Calculated properties

Calculations on CuTaTi2 [#123] with DFT (r2SCAN) yield an ε′(633 nm) of -9.5 and an imaginary part of the dielectric constant at a wavelength of 633 nm of 21.
With r2SCAN+U+rVV10, we obtain for VLi4Br6F [#8] a DOS effective mass m_d* of the conduction band of 12 m_e, an effective DOS N_c (T = 300 K) of 1e+21 cm^-3, an energy distance to the next-lowest conduction band with the same spin orientation of 1.13 eV, a hole effective mass m_h* of 7.6 m_e, a DOS effective mass m*_DOS (holes) of 5.8 m_e and an effective valence band density of states (300 K) of 3.5e+20 cm^-3.
Calculations on Ce2UPu3N6 [C2/m] with DFT (r2SCAN) yield a formation energy from the elements of -1.6 eV/atom.
Calculations on NpNiCaO6 [#15] with r2SCAN+U yield a Ni–O nearest-neighbor distance of 1.88 Å, a Np–O nearest-neighbor distance of 1.95 Å and a Ca–O nearest-neighbor distance of 2.36 Å.
With DFT (r2SCAN), we obtain for Sn4Sc10N3 [#139] a formation energy from the elements of -1.2 eV/atom.
With r2SCAN+rVV10, we obtain for Sr2AlSbTe5 [Cmc21] a calculated energy band gap of 1.2 eV.
Calculations on Ga3LiFr2F12 [#166] with DFT (r2SCAN) yield a Ga–F nearest-neighbor distance of 1.82 Å, a Li–F nearest-neighbor distance of 2.05 Å and a Fr–F nearest-neighbor distance of 3.12 Å.
With DFT (r2SCAN), we obtain for Ti2Ir9Zn [P4/mmm] an Im ε_inter at ħω = 0.5 eV of 84, an Im ε_inter at ħω = 0.75 eV of 60, an Im ε_inter at ħω = 1 eV of 53, an Im ε_inter at ħω = 1.25 eV of 50, an Im ε_inter at ħω = 1.5 eV of 34 and an Im ε_inter at ħω = 2 eV of 34.
With DFT (r2SCAN), we obtain for Au2ScYSi2 [#156] an ε′(633 nm) of 3.3 and an imaginary part of the dielectric constant at a wavelength of 633 nm of 30.
Calculations on RbGaSn2F8 [P-1] with r2SCAN+rVV10 yield a hole effective mass m_h* at 6° to the [101] axis of 0.70 m_e, a hole effective mass m_h* at 10° to the [1−1−1] axis of 4.5 m_e and a hole effective mass m_h* at 5° to the [110] axis of 7.6 m_e.
With DFT (r2SCAN), we obtain for SnInIrBa [#160] an elastic stiffness C11 of 117 GPa, an elastic stiffness C12 of 62.2 GPa, an elastic stiffness C13 of 41.7 GPa, an elastic stiffness C33 of 66.3 GPa, an elastic stiffness C44 of 27.3 GPa and an elastic stiffness C14 of -3.8 GPa.
Calculations on Pd8BaP2 [#12] with DFT (r2SCAN) yield a formation energy from the elements of -0.6 eV/atom.